Calculated properties

[HSE06-D3//r²SCAN+rVV10] BCl3 adsorbed on α-cristobalite SiO2(101) with 2.4 OSiMe3 and 2.4 OH per nm², coverage 0.61 per nm², reacted: split into BCH3Cl2 (with CH3 from the surface, unbound) and Cl (on Si), 1 B-Cl bond opened (remark: not checked against measurements; one of several forms of this termination; other products may be lower): reactive chemisorption energy, gas-phase reference (negative = exothermic) = -1.03 eV
[rev-vdW-DF2//r²SCAN+rVV10] adsorbed NF3 on a fluorinated wz-ZnO (10-10) surface carrying 11.9 F atoms per nm², coverage 0.75 per nm², reacted: split into NO (with O from the surface, unbound) and 3 × F (on Zn), 3 F-N bonds opened (remark: not checked against measurements; the surface is metastable, as it has a lower form; other products may be lower): reactive chemisorption energy, gas-phase reference (negative = exothermic) = -3.93 eV
[RPBE-D3//r²SCAN+rVV10] GaMe3 adsorbed on Si(100)-(2×1), with one H on each dimer atom, coverage 0.85 per nm², reacted: split into GaC2H6 (on Si) and CH3 (on Si), 1 Ga-C bond opened (remark: not checked against measurements; other products may be lower): reactive chemisorption energy, gas-phase reference (negative = exothermic) = -0.57 eV
[ωB97M-V//r²SCAN+rVV10] OH adsorbed on amorphous Al2O3 with 7.2 OH per nm², coverage 0.90 per nm², reacted: OH2 (with H from the surface, on Al) (remark: not checked against measurements; one small patch, and a learned potential made the glass; the surface is metastable, as it has a lower form; other products may be lower): reactive chemisorption energy, gas-phase reference (negative = exothermic) = -1.18 eV
[ωB97M-V//r²SCAN+rVV10] NF3 adsorbed on fluorinated monoclinic HfO2(001), with 7.6 bridging F per nm², coverage 0.95 per nm², reacted: split into NO (with O from the surface, unbound) and 3 × F (on Hf), 3 F-N bonds opened (remark: not checked against measurements; one of several forms of this termination; the surface is metastable, as it has a lower form; other products may be lower): reactive chemisorption energy, gas-phase reference (negative = exothermic) = -4.86 eV
[vdW-DF2] HCOOH adsorbed on bare TiN(100), coverage 0.86 per nm², reacted: split into CHO2 (on Ti) and H (on N), 1 O-H bond opened (remark: the same calculation in r2SCAN+rVV10 missed its lab check; other products may be lower): reactive chemisorption energy, gas-phase reference (negative = exothermic) = -1.71 eV
[vdW-DF2] MoCl5 adsorbed on bare W(110), coverage 0.88 per nm², reacted: split into MoCl2 (on W) and 3 × Cl (on W), 3 Mo-Cl bonds opened (remark: the same calculation in r2SCAN+rVV10 missed its lab check; other products may be lower): reactive chemisorption energy, gas-phase reference (negative = exothermic) = -6.60 eV
[HSE06-D3//r²SCAN+rVV10] Al(NMe2)3 adsorbed on Si0.5Ge0.5(100)-(2×1), with one H on each dimer atom, coverage 0.82 per nm², reacted: 1 of its N on 1 Si, its Al on 1 Ge, inserted into a surface bond, and in the surface 1 Ge-Si bond opened (remark: not checked against measurements; one random arrangement of the alloy; counts from the monomer, though the vapour can be largely dimers; other products may be lower): reactive chemisorption energy, gas-phase reference (negative = exothermic) = -1.13 eV